DFT results

ordered CaTe0.25Se0.75 (Pm-3m) by r²SCAN (remark: doubtful: it includes the strain energy of another functional's geometry) => CaSe–CaTe mixing energy (Fm-3m endmembers as reference) 38.56 meV per atom